Simulation summary

Compound  Symmetry  Functional  Mean formation energy of a set of vacancies [eV]
Ca4Sb3  I-43d, #220  DFT-r2SCAN  0.87